{"compound": "BeZnTe₂", "space_group": "Pna2₁", "system": "(010)-oriented surface, 12.4 Å thick film", "method": "r2SCAN meta-GGA", "surface energy per unit area [J/m²]": 0.3}
{"compound": "SrMg₅", "space_group": "P4/mmm", "system": "neutral Mg monovacancy (site 2 of 3), cell size N_atoms = 54", "method": "GGA-PBEsol", "near-Fermi-level density of states (DOS, window half-width ≈ 0.4 eV) [states/eV per atom]": 0.514}